When amorphous Si74Na20Ba6 oxide is calculated with r2SCAN+rVV10 (remark: a learned potential made the glass), the density is 2.533 g/cc, the Young modulus is 52.0 GPa, the cation coordination number (mean) is 4.35, the mean bond length ⟨d⟩ is 1.917 Å and the formation energy relative to the pure elements is -2.91 eV/atom.
We ran r2SCAN+rVV10 on amorphous Si65B17Mg12Al6 oxide (remark: a learned potential made the glass) and found that its density is 2.351 g/cc, its Young modulus is 61.6 GPa, its cation coordination number (mean) is 3.91, its mean bond length ⟨d⟩ is 1.656 Å and its formation energy relative to the pure elements is -2.89 eV/atom.
We ran r2SCAN+rVV10 on amorphous Ge0.19Te0.81 (remark: a learned potential made the glass) and found that its density is 5.497 g/cc, its Young modulus is 18.5 GPa, its mean coordination number (MCN) is 2.52, its mean bond length ⟨d⟩ is 2.728 Å and its formation energy relative to the pure elements is 0.0871 eV/atom.
When amorphous Al50Si30La20 oxide is calculated with a learned potential, the density is 3.542 g/cc, the number density is 74.25 atoms/nm³ and the mean coordination number (CN) of cations is 4.805.
When amorphous Co0.72Cr0.05B0.12P0.11 is calculated with r2SCAN (remark: a learned potential made the glass), the density is 8.006 g/cc, the mean coordination number (MCN) is 12.0, the mean bond length ⟨d⟩ is 2.436 Å and the formation energy relative to the pure elements is -0.0367 eV/atom.
When amorphous Ge0.15As0.22Te0.63 is calculated with r2SCAN+rVV10 (remark: a learned potential made the glass), the density is 5.383 g/cc, the Young modulus is 20.7 GPa, the mean coordination number (MCN) is 2.57, the mean bond length ⟨d⟩ is 2.656 Å and the formation energy relative to the pure elements is 0.0891 eV/atom.
We ran r2SCAN with HSE06's shift on amorphous Si64B24Al7P5 oxide (remark: a learned potential made the glass) and found that its calculated band gap energy by the Tauc method is 7.78 eV and its optical constant n at 633 nm is 1.471.
When amorphous Hf65Ta21Sc7Ti7 oxide is calculated with r2SCAN (remark: a learned potential made the glass), the ε_s is 21.2.
When amorphous Sn0.13Ge0.48Te0.23Se0.16 is calculated with r2SCAN+rVV10 (remark: a learned potential made the glass), the density is 5.445 g/cc, the Young modulus is 40.3 GPa, the mean coordination number (MCN) is 3.26, the mean bond length ⟨d⟩ is 2.641 Å and the formation energy relative to the pure elements is -0.0208 eV/atom.
When amorphous Ta0.5Al0.2Ba0.18Y0.12O1.91 is calculated with r2SCAN with HSE06's shift (remark: a learned potential made the glass), the calculated band gap energy by the Tauc method is 5.02 eV and the optical constant n at 633 nm is 1.945.
We ran r2SCAN+rVV10 on amorphous Ta0.61Ti0.28Hf0.11O2.305 (remark: a learned potential made the glass) and found that its density is 6.866 g/cc, its Young modulus is 95.8 GPa, its cation coordination number (mean) is 5.69, its mean bond length ⟨d⟩ is 1.972 Å and its formation energy relative to the pure elements is -3.15 eV/atom.
We ran r2SCAN on amorphous As0.12Se0.88 (remark: a learned potential made the glass) and found that its ε_s is 8.50.
When amorphous Ta0.77Y0.23O2.27 is calculated with r2SCAN (remark: a learned potential made the glass), the ε_s is 18.9.
We ran r2SCAN on Si–Y–B–O glass (26.7 at.% Si, 6.2 at.% Y, 1.7 at.% B and 65.3 at.% O) (remark: a learned potential made the glass) and found that its ε_s is 5.86.
When amorphous Ga0.46In0.35Zn0.19O1.41 is calculated with r2SCAN with HSE06's shift (remark: a learned potential made the glass), the optical constant n at 633 nm is 2.007.
When amorphous Si0.34Te0.66 is calculated with r2SCAN with HSE06's shift (remark: a learned potential made the glass; this method failed a lab check: Tauc gap, between like materials), the calculated band gap energy by the Tauc method is 1.23 eV.
We ran r2SCAN with HSE06's shift on amorphous Ge0.46Si0.22Te0.32 (remark: a learned potential made the glass; this method failed a lab check: Tauc gap, between like materials) and found that its calculated band gap energy by the Tauc method is 0.550 eV.
When amorphous Ge0.27As0.34S0.39 is calculated with r2SCAN with HSE06's shift (remark: a learned potential made the glass; this method failed a lab check: Tauc gap, between like materials), the calculated band gap energy by the Tauc method is 1.22 eV.
We ran r2SCAN+rVV10 on amorphous Ge0.17Sb0.48Te0.35 (remark: a learned potential made the glass) and found that its density is 5.926 g/cc, its Young modulus is 27.4 GPa, its mean coordination number (MCN) is 2.93, its mean bond length ⟨d⟩ is 2.821 Å and its formation energy relative to the pure elements is 0.0791 eV/atom.
When amorphous H-Si-N-C (30 at.% Si, 21 at.% N and 19 at.% C, balance H, density 1.930 g/cm³) is calculated with r2SCAN (remark: a learned potential made the glass), the ε_s is 5.59.
We ran r2SCAN+rVV10 on amorphous Ta0.6Hf0.22Ti0.18O2.3 (remark: a learned potential made the glass) and found that its density is 7.396 g/cc, its Young modulus is 99.7 GPa, its cation coordination number (mean) is 5.78, its mean bond length ⟨d⟩ is 1.988 Å and its formation energy relative to the pure elements is -3.21 eV/atom.
When amorphous Si0.38Sr0.38B0.24O1.5 is calculated with r2SCAN+rVV10 (remark: a learned potential made the glass), the mean bond length ⟨d⟩ is 2.126 Å and the formation energy relative to the pure elements is -3.04 eV/atom.
When amorphous Si0.27Te0.37Se0.36 is calculated with r2SCAN+rVV10 (remark: a learned potential made the glass), the density is 4.010 g/cc, the Young modulus is 13.2 GPa, the mean coordination number (MCN) is 2.57, the mean bond length ⟨d⟩ is 2.436 Å and the formation energy relative to the pure elements is -0.185 eV/atom.
We ran r2SCAN with HSE06's shift on amorphous Si0.26As0.14Te0.48S0.12 (remark: a learned potential made the glass; this method failed a lab check: Tauc gap, between like materials) and found that its calculated band gap energy by the Tauc method is 1.15 eV.
When amorphous LaAlHfOxNy (La:Al:Hf = 51:33:16, O:N = 53:47) is calculated with r2SCAN with HSE06's shift (remark: a learned potential made the glass), the calculated band gap energy by the Tauc method is 3.43 eV and the optical constant n at 633 nm is 2.258.
When amorphous In88Mg12 oxide is calculated with r2SCAN (remark: a learned potential made the glass), the ε_s is 15.7.
When amorphous Sn0.67In0.33O1.83 is calculated with r2SCAN+rVV10 (remark: a learned potential made the glass), the density is 6.655 g/cc, the Young modulus is 115 GPa, the cation coordination number (mean) is 5.83, the mean bond length ⟨d⟩ is 2.098 Å and the formation energy relative to the pure elements is -1.76 eV/atom.
When amorphous SiYAlOxNy (Si:Y:Al = 63:25:12, O:N = 77:23) is calculated with r2SCAN (remark: a learned potential made the glass), the ε_s is 9.21.
When amorphous Ga0.11Ge0.08Te0.81 is calculated with r2SCAN+D3 (remark: a learned potential made the glass), the energy of formation (E_form) is -0.00946 eV/atom.
When amorphous Hf0.64Al0.25Ti0.11O1.875 is calculated with r2SCAN+rVV10 (remark: a learned potential made the glass), the density is 7.697 g/cc, the Young modulus is 149 GPa, the cation coordination number (mean) is 5.95, the mean bond length ⟨d⟩ is 2.036 Å and the formation energy relative to the pure elements is -3.56 eV/atom.
We ran r2SCAN+rVV10 on amorphous Al44Hf34Zr12Si10 oxide (remark: a learned potential made the glass) and found that its density is 5.791 g/cc, its Young modulus is 136 GPa, its cation coordination number (mean) is 5.37, its mean bond length ⟨d⟩ is 1.964 Å and its formation energy relative to the pure elements is -3.42 eV/atom.
We ran r2SCAN with HSE06's shift on amorphous HfYAlOxNy (Hf:Y:Al = 63:23:14, O:N = 59:41) (remark: a learned potential made the glass) and found that its calculated band gap energy by the Tauc method is 3.55 eV and its optical constant n at 633 nm is 2.297.